First-principles data

According to DFT-LDA, the (001) surface of Be3Cu (C2/m) (6.4 Å film) has an average DOS within approximately ±0.2 eV of the Fermi level of 0.147 states/eV per atom.

According to PBE+D3(BJ), rhombohedral Sb (R-3m) (remark: doubtful) has an average DOS within approximately ±0.2 eV of the Fermi level of 0.075 states/eV per atom.